Calculations on a shorted capacitor of wurtzite Al0.67Sc0.33N (0001) on Mo(110) and under Ru(0001) (8 cation planes thick, ordered alloy with zigzag chains of the rarer cation, bcc Mo and hcp Ru strained to fit the film, abrupt single-domain model, polarized away from the top interface, at the interface that the polarization points toward) with r2SCAN+rVV10 (remark: not checked against measurements) yield an areal density of N(film)–Mo(electrode) contacts of 1.2 per nm², a minimum d(N–Mo) across the interface (film N, electrode Mo) of 2.58 Å, an average N(film)–Mo(electrode) contact distance of 2.58 Å, an areal density of Al(film)–Mo(electrode) contacts of 19.3 per nm², a minimum d(Al–Mo) across the interface (film Al, electrode Mo) of 2.74 Å and an average Al(film)–Mo(electrode) contact distance of 3.00 Å.